Within ωB97M-V//r2SCAN+rVV10, the etch step (*O)2Si(OH)2 + HF(g) + HF(g) → (*O)2SiF(OH) + HF(g) + H2O(g) (HF replacing OH, with a second HF as the proton's relay) on α-quartz SiO2(0001) with a geminal silanol density of 9.7 × 10^14 OH/cm² (1.44 nm² surface cell) (remark: not checked against measurements) is found to have a ΔEco-ads of the two molecules prior to reaction (negative means binding) of -0.93 eV.
Within r2SCAN, dissolved Y in RuTi in Pm-3m (rich limits set by the pure elements or spontaneous vacancies, ignoring other compounds) (remark: this method missed its lab check; may not be converged with the cell's size; this route is in doubt) is found to have an activation energy for Ru-vacancy-mediated diffusion at equilibrium under Ru-rich conditions, referenced to the most stable site of 10.56 eV and a Q (V_Ru mechanism, equilibrium, Ti-rich, from the most stable site) of 5.47 eV.
Within r2SCAN+rVV10, a shorted capacitor of wurtzite Al0.67Sc0.33N (0001) between Ti-ended TiN(111) electrodes (8 cation planes thick, ordered alloy with zigzag chains of the rarer cation, rock-salt TiN strained to fit the film, abrupt single-domain model, polarized from bottom to top, with one added H atom in the layer of cation plane 4 from the bottom, one per 55 Å², neutral cell, planes counted from the interface that the polarization points away from) (remark: not checked against measurements; the electrode is strained by up to 5.6%) is found to have a mean Bader charge per cation in cation plane 1 of 2.14 e, a mean Bader charge per cation in cation plane 2 of 2.22 e, a mean Bader charge per cation in cation plane 3 of 2.23 e, a mean Bader charge per cation in cation plane 4 of 2.23 e, a mean Bader charge per cation in cation plane 5 of 2.22 e and a mean Bader charge per cation in cation plane 6 of 2.22 e.
W at the Al position in w-aluminum nitride (total magnetization (μB): 2 for q = +1, 3 for q = 0) was studied in DD-r2SCAN (remark: the spin is unsure), where its (0/+1) donor level above the valence band equals 4.52 eV and its (0/+1) donor level below the conduction band equals 2.13 eV.
A Si atom (bonded to 3 O at 1.63 to 1.65 Å and 1 Si at 2.53 Å; 1.3 Å from the defect's centre; 4.6 Å into the amorphous SiO2 from the interface) at an O vacancy (charge 0; 5.6 Å into the amorphous SiO2 from the interface) in a stack of Si(001)–SiO2 interface model 3 was studied in HSE06 (remark: one small model of the interface), where its IAO-derived net atomic charge q(Si) in the ground state equals 1.40 e.
Within transition-state theory on rev-vdW-DF2//r2SCAN+rVV10, the reaction Si2H5* → SiH2* + SiH3* (decomposition of an adsorbed fragment; the group's SiH3 moves to a surface Ge atom that is three or more bonds from its site, and its Si atom bonds to a surface Ge atom that is two bonds from its site) at the two atoms of one dimer (Ge-Si2H5 and Ge-H) on otherwise clean Si(001)-(2×1) with a Ge top layer (2.36 nm² surface cell) (remark: r2SCAN+rVV10 missed its lab check on barriers; a lower path may exist; a state with two lone dangling bonds may have a lower, spin-polarized form; the reference surface relaxed to a lower form) is found to have a log10 of k in 1/s for the activated step at a temperature of 600 °C of 0.4.
Within r2SCAN + harmonic transition-state theory, an added argon atom in amorphous TaN (averaged over structural models, excluding tunneling) (remark: not checked against measurements; a saddle's energy may be too low, if the glass itself settled; leaves out a cell with no converged saddle; for H in metallic glasses such barriers are mostly above the measured ones; a learned potential made the glass; may be off by several orders of magnitude) is found to have a log10 of the diffusion coefficient in m²/s at 25 °C of -97.6, a log10 of the diffusion coefficient in m²/s at 100 °C of -79.5 and a log10 of the diffusion coefficient in m²/s at 400 °C of -47.3.
Within PBEsol at r2SCAN's lattice, P at the Al position in sapphire (aluminum oxide) (defect charge -2, C3 point symmetry) is found to have an average P–O bond length over 3 bonds to the defect P of 1.932 Å.
Within rev-vdW-DF2, OH adlayer on Al-terminated D0_23 ZrAl3(110) (surface cell area 1.47 nm²) is found to have a surface work function at 0.7 adsorbates/nm² of 4.01 eV, a mean Bader charge per adsorbate at 0.7 per nm² of -0.94 e, a surface work function at 2.0 adsorbates/nm² of 3.67 eV and a mean Bader charge per adsorbate at 2.0 per nm² of -0.95 e.
Within r2SCAN, Sc on Si's site next to a vacancy of C in 4H-SiC in P63mc (in its lowest form at each charge) (remark: the spin is unsure; not checked against measurements) is found to have a lowest diagonal component of the elastic dipole tensor in its principal axes, for charge state -1 and a Fermi level at the valence band edge (positive if it swells the crystal) of -6.0 eV, a middle eigenvalue of the elastic dipole tensor, charge state -1, EF at the valence band maximum (positive for lattice expansion) of 5.7 eV and a P_max(q = -1, EF = E_VBM), largest eigenvalue of the elastic dipole tensor (positive = expansion) of 20.9 eV.
an O vacancy in amorphous In-Ga-Zn oxide (In:Ga:Zn = 3:2:1) (Fermi level at the conduction band minimum, against ½O2) was studied in DD-PBE0 (remark: a learned potential made the glass; not checked against measurements), where its standard deviation over samples of the formation energy at the most stable site, charge +2 equals 0.27 eV.
The reaction B-N-H* + Ti(NMe2)4 → B-N-Ti(NMe2)3* + HNMe2 (next cycle's ligand exchange; following N-H* + BCl3 → N-BCl2* + HCl and then N-BCl2* + NH3 → N-BCl(NH2)* + HCl and then N-BCl(NH2)* + NH3 → N-B(NH2)2* + HCl; the grafted B is bonded to one NH of the surface) on (0001)-oriented beta-Si3N4 with surface concentrations of 6.0 NH2/nm2 and 6.0 NH/nm2 (1.50 nm² supercell) was studied in r2SCAN+rVV10, where its final length of the Ti-N bond formed in the reaction equals 1.94 Å.
The O atom (of those within 4 Å) whose 1s level changes most at an O vacancy holding one H (charge -1; with two electrons trapped on metals) in amorphous In-Ga-Zn oxide (In:Ga:Zn = 1:4:1) was studied in LAK ΔSCF on r2SCAN geometries (remark: not checked against measurements; a learned potential made the glass; some sites may ionize in a larger cell; some sites include a lasting rearrangement of the glass; most sites are probably less stable than at charge +1), where its intersite spread in the chemical shift of the O 1s photoelectron binding energy (1σ, 26 sites) equals 0.52 eV.
The etch step F(g) → F (on its neighbour Si), with the surface's Si-Si parted (the first reaction of F• near the Si-Si dimer bond of (*O)(*Si)(*SiF)SiF; O inserted in one of its back bonds) on (2×1) Si(100) with F on every dimer atom, one each (1.18 nm² surface cell) was studied in r2SCAN+rVV10 (remark: not checked against measurements; its electronic state is in doubt), where its energy of the product relative to the separated reactants equals -3.69 eV.
An interstitial H atom neighboring C at the N position in h-boron nitride (at the measured lattice, charge -1, spin 1/2, about C3v symmetry, nucleus: N with 3 B at 1.43 to 1.48 Å, 2.3 Å from the atom with the most spin, mean of 3 alike) was studied in DD-PBE0 on HSE06 geometries (remark: this charge is never the stable one), where its ¹⁴N isotropic hyperfine coupling constant equals 3.69 MHz, its ¹⁴N anisotropic hyperfine constant b (A∥ = a + 2b) equals 0.91 MHz, its e²Qq/h (¹⁴N) equals -0.40 MHz and its atomic spin population (Voronoi partitioning) equals 0.018 electrons.
Within RPBE, a single Zn adatom on Au(111) (remark: the same calculation in r2SCAN+rVV10 missed its lab check on metal adatoms) is found to have an Ead, free-atom reference (negative for exothermic adsorption) of -0.619 eV.
Within HSE06, Na at the Mg position neighboring Na at the Mg position in periclase (magnesium oxide) (lowest-energy configuration for each charge state) (remark: the supercell may bias an open shell's anisotropy; not checked against measurements) is found to have a P_min (q = 0), lowest principal value of the elastic dipole tensor Pij (P > 0 for expansion) of 6.5 eV, a middle principal value of the elastic dipole tensor Pij at q = 0 (positive = expands the crystal) of 13.6 eV and a highest principal component of the elastic dipole tensor, P_max (charge state 0, positive for expansion of the host) of 16.5 eV.
Au at the Ti position in rutile (titanium dioxide) (total magnetization (μB): 0 for q = +1, 1 for q = 0) was studied in DD-r2SCAN (remark: one charge is never the lowest (negative U); depends on the cell's size; a lower state was found; such values missed their lab check), where its vertical emission energy for radiative capture of an electron by the defect in charge state +1 equals 0.68 eV and its optical ionization energy (vertical) for electron detrapping from charge 0 equals 2.73 eV.
Within DD-r2SCAN, Cd at the In position in bixbyite indium(III) oxide (indium site having 6 oxygen neighbours, mean distance 2.19 Å, excess of spin-up over spin-down worth 1 μB at charge 0 and 0 μB at charge -1) is found to have a configuration-coordinate difference ΔQ between the q = 0 and q = -1 equilibrium geometries of 1.55 amu^½ Å and a largest shift in atomic position between the relaxed 0 and -1 charge states of 0.10 Å.
Within LAK ΔSCF on r2SCAN geometries, an O atom (neighbours Ga at 1.85 Å (which has 4 O), In at 2.10 Å (4 O), In at 2.49 Å (6 O)) in amorphous In-Ga-Zn-O (In:Ga:Zn = 4:1:1) (defect-free quenched configuration #7) (remark: not checked against measurements; a learned potential made the glass) is found to have an O 1s binding energy relative to the average for oxygen in the defect-free film of 0.17 eV.
Within HSE06 ΔSCF on r2SCAN+rVV10 geometries, a C atom (in C2H6Al; bonded to 3 H and Al; C-Al 1.96 Å) of the adsorbed product of the step O-H* + AlMe3 → O-AlMe2* + CH4 on hydroxylated m-HfO2(-111) with 2.3 terminal OH, 2.3 bridging OH and 2.3 H2O per nm² (surface coverage 0.76 nm⁻²) (remark: its lab check passed, but had no case like this; the product may have lower forms) is found to have an EB(C 1s) (adsorbate-free surface E_vac = 0, calibrated to one experimental line) of 288.09 eV.
Within HSE06, near-interfacial C-site Si in the SiO2/4H-SiC(1-100) system (2.1 Å into the 4H-SiC from interface 2, at a site bonded to 4 Si, Fermi level at the VBM of 4H-SiC, against Si and graphite) (remark: one site in one model; includes a wider rearrangement of the stack; its rebonding leaves an atom further out short of a bond; not converged with the cell's size; not checked against measurements) is found to have an E^f (q = +4) of 2.61 eV.
magnesium and molybdenum co-doped tetragonal-phase ZrO2 (P42/nmc), at 6.25% and 6.25% of cation sites, respectively (fully relaxed, single Zr28Mg2Mo2O64 SQS) was studied in HSE06 (remark: not checked against measurements; the tetragonal cell is distorted, and is tetragonal only on average), where its pseudocubic lattice parameter, shortest axis equals 5.076 Å, its intermediate pseudocubic lattice constant equals 5.097 Å and its largest pseudocubic lattice parameter equals 5.206 Å.
Pd at the Ta position in AlTa2C in P63/mmc was studied in r2SCAN, where its μ(Pd) equals 0 μB, its defect relaxation volume equals 1.5 Å^3, its closest Pd-Al contact equals 2.47 Å, its closest Pd-C contact equals 2.60 Å and its closest Pd-Ta contact equals 3.09 Å.
Within optB88-vdW//rev-vdW-DF2, CH2OH on Mo(321) with 3.0 preadsorbed (CH3)3CN per nm² (surface cell area 1.67 nm²) (remark: the same calculation in rev-vdW-DF2 missed its lab check on clean surfaces; the layer has a lower arrangement that the search missed; the search may have missed a lower arrangement of the layer; the clean surface's cell may differ in width) is found to have a change in adsorption energy relative to the clean surface (positive = weaker binding) of 0.06 eV.
SiH2I2* scission to SiHI2* + H* over Ni-terminated δ-phase Ni2Si (100) (lattice axes b < a < c) carrying 2.9 preadsorbed PF3 per nm² (surface cell area 1.05 nm²) was studied in r2SCAN+rVV10//rev-vdW-DF2 (remark: the same calculation in rev-vdW-DF2 missed its lab check on clean surfaces' barriers; the layer rearranges into a higher form than its reference, and a lower one may exist), where its reverse reaction barrier with respect to separately adsorbed products equals 0.33 eV, its ETS − E(gas-phase reactant) equals -2.40 eV and its coverage-induced shift of the transition-state energy from its clean-surface value, both relative to the gas phase equals 0.36 eV.
InSb (F-43m) with Pb on 3.12% of the In sites (4.5×10²⁰ cm⁻³) (periodic array of neutral dopants, at the undoped r2SCAN+rVV10 lattice, site symmetry -43m) was studied in r2SCAN (remark: not checked against measurements), where its average Pb nearest-neighbor distance equals 2.951 Å, its distance of Pb from the ideal lattice position equals 0.00 Å and its mean radius R1 of the replaced atom's first coordination shell in the dopant-free host equals 2.824 Å.
Within PBEsol, layered hexagonal phase of ZnO containing lithium at 4.17% and scandium at 4.17% of the cation sites, constrained to stay flat (fully relaxed, single Zn44Li2Sc2O48 SQS) (remark: not checked against measurements) is found to have an energy difference from the wurtzite phase, E − E_wurtzite of 94.0 meV per formula unit.
a bilayer of GaSe-type Ga2SSe (S-Ga-Ga-Se from the bottom) on SnS2 in AbC BaaB stacking (stacking listed bottom to top, anions in uppercase, layers strained to a common in-plane lattice constant) was studied in rev-vdW-DF2 (remark: not checked against measurements), where its energy of the valence band top measured from the vacuum level above equals -6.001 eV and its conduction band edge with respect to the vacuum level above the slab equals -5.227 eV.
Within r2SCAN+rVV10, 3.3 HF nm⁻² on initially bare hexagonal La2O3(0001) (1.20 nm² surface cell) (remark: a rebuilt layer, which a real surface needn't reach) is found to have a mean Bader charge of added H bonded to 1 O of 0.54 e and a d_H-O (avg.), added H bound to 1 O of 0.962 Å.
Within r2SCAN, B trapped at a vacancy in Ta in Im-3m (B next to 9 Ta) is found to have a closest B-Ta contact of 2.51 Å and an off-center displacement of B from the vacancy at the nearest ideal Ta site of 0.62 Å.
Within optB86b-vdW, a bilayer of BiTeBr (Te-Bi-Br from the bottom) on BiTeBr (Br-Bi-Te from the bottom) in AcB BaC stacking (sites lettered from the bottom, anions in capitals) (remark: not checked against measurements; sensitive to the choice of valence shells) is found to have an energy relative to the AcB CbA stacking of 96.45 meV per unit cell and an interlayer separation measured between the facing planes of atoms of 3.965 Å.